At the level of a mean-field microkinetic model on optB88-vdW//rev-vdW-DF2 (worse than guessing on published processes), Pt growth on Pt(111) by thermal ALD with alternating pulses of Pt(acac)2 and Al(CH3)3 (doses: 10 Pa for 2 s then 100 Pa for 10 s, with 5 s purges, acac: acetylacetonate) (remark: this model missed its lab check; the model has no sink for the precursor's carbon, so any that stays limits growth; saturation is unsure, as dense layers rebuild the surface; unlimited, CVD-like growth from an endless supply of gas, off the film's composition, with solid C favoured; the co-reactant alone keeps depositing its own metal) shows a net Pt growth per cycle (400 °C) of 1.3 atoms/nm².